Simulation summary

Compound & Space group & Functional & Lowest ω_opt(Γ) (< 0 if imaginary) [cm^-1] \\
\hline
HfSSe & P3m1, No. 156 & PBE+D3(BJ) & 108.4 \\
Sn2Hg2Se3Te & Pmmm, No. 47 & PET-OMat-S (machine-learned potential) & -46.07 \\